1. Nb3Sb (space group Pm-3n), +2% uniaxial strain along [001]: AM05 density of states within about 0.2 eV of the Fermi level 0.584 states/eV per atom
2. CoNiZnO4 (space group Imma): PET-OMat-S (machine-learned potential) lowest optical phonon at the zone centre (negative if imaginary) -132.0 cm⁻¹
3. BaAg2CuF8 (space group I-4), at 5 GPa: PBEsol calculated band gap 0.00 eV
4. InGa3Te2Se2 (space group Cm), -3% uniaxial strain along [010]: LDA calculated smallest direct gap 0.217 eV
5. FePt2Ni (space group P4/mmm), +4.5% shear strain between [110] and [001]: r2SCAN-L density of states within about 0.2 eV of the Fermi level 0.773 states/eV per atom, mean Fermi velocity 3.546 10⁵ m/s, spin polarisation near the Fermi level -55.84 %, largest spin moment on one atom 3.228 μB, energy relative to the unstrained cell 8.946 meV/atom, shear stress 4.797 GPa
6. Sn4GeSSe9 (space group Cm): r2SCAN+D3(BJ) formation energy -0.39 eV per atom
7. W4S4Te3Se (space group Cm), -2.4% uniaxial strain along [010], other dimensions held: PET-MAD-S 1.6+D3(BJ) (machine-learned potential) energy relative to the unstrained cell 7.396 meV/atom, uniaxial stress, positive in tension -4.893 GPa
8. CrVAl (space group I4mm): MACE-MPA-0 (machine-learned potential) lowest optical phonon at the zone centre (negative if imaginary) 190.8 cm⁻¹